Calculations on a bilayer of HfSSe (Se-Hf-S from the bottom) on HfSSe (S-Hf-Se from the bottom) sliding from AbC AcB to AbC BaC stacking (registry given bottom first, anions in caps) with r2SCAN+rVV10 (remark: not checked against measurements) yield a sliding energy barrier per unit area of 1.093 meV/Å², a maximum interlayer shear stress of 258 MPa, a C11 component of the monolayer's 2D stiffness tensor of 84.5 N/m and a C12 component of the monolayer's 2D stiffness tensor of 15.9 N/m.